Simulation summary

Sn$_2$Zn$_4$AuCuLa$_2$ (Amm2); HSE; formation energy from the elements -0.53 eV/atom
La2TaNbSe8 (C2), on the lattice of Lu2TaNbSe8; r²SCAN; mean nearest-neighbor separation 2.543 angstrom; average distance from the La site to its 8 nearest neighbors 2.968 angstrom